When an In atom (neighbours O at 2.15, 2.15, 2.20, 2.21, 2.28 and 2.32 Å; nearest metal Zn at 3.11 Å; 3.64 Å from the defect) at interstitial H (charge 0; as H on metal; nearest metals Zn at 1.7 Å, In at 2.1 Å, Zn at 2.4 Å, Zn at 2.9 Å and In at 3.0 Å) in amorphous In-Zn oxide (In:Zn = 1:1) is calculated with HSE06 on r2SCAN geometries (remark: a learned potential made the glass; the structure isn't a minimum in HSE06; this form is never the stable one in HSE06), the s-channel spin population in the atom's projector augmented-wave sphere is -0.001 electrons, the n_p↑ − n_p↓ within the atomic PAW sphere is -0.001 electrons and the d spin density integrated over the atom's PAW sphere is 0.000 electrons.
When surface decomposition of Al(CH3)3I* to Al(CH3)3* + I* on the Al termination of Al3Ti(110) is calculated with RPBE//rev-vdW-DF2 (remark: only an estimate, as no saddle converged), the energy barrier for the surface reaction from the adsorbed initial state is 0.09 eV.